Simulation summary

When AuK$_{5}$Br$_{4}$ (C2/m) is calculated with PET-OMAD-S (machine-learned potential), the volume per atom is 35.4 Å³/atom.
We ran LDA (VWN) on ZnNi2Sb (Fm-3m) and found that its near-Fermi-level density of states (DOS, window half-width ≈ 0.2 eV) is 0.359 states/eV per atom and its mean Fermi speed is 6.768 10⁵ m/s.
When In$_{2}$ScYN$_{4}$ (P2/m) (+2.4% (001) biaxial strain, out-of-plane dimension fixed) is calculated with TM, the energy difference ΔE with respect to the unstrained lattice is 17.91 meV atom⁻¹ and the average in-plane normal stress (+ tensile, − compressive) is 9.345 GPa.
We ran LDA on NbTa$_{2}$V$_{3}$C$_{6}$ (P$\bar{3}$m1) (remark: doubtful: it includes the strain energy of another functional's geometry) and found that its ΔE$_{f}$ is -0.55 eV per atom.
When In$_{3}$Sc$_{2}$La (P4/mmm) is calculated with PBEsol, the near-Fermi-level density of states (DOS, window half-width ≈ 0.4 eV) is 0.762 states/eV per atom.
We ran r²SCAN on AuBaSi$_{2}$P$_{3}$ (P2$_{1}$/m) and found that its volume per atom is 23.6 Å³/atom.
When 1T-TaSe$_{2}$ is calculated with LDA, the near-Fermi-level density of states (DOS, window half-width ≈ 0.2 eV) is 0.535 states/eV per atom and the mean Fermi speed is 5.110 10⁵ m/s.
We ran optB88-vdW on VYN$_{2}$ (R$\bar{3}$m) and found that its ΔE$_{f}$ is -1.51 eV per atom.